DFT results

Compound  Space group  Method  Average volume per atom [Å³/atom]
B2NSb  P-6m2  rev-vdW-DF2  16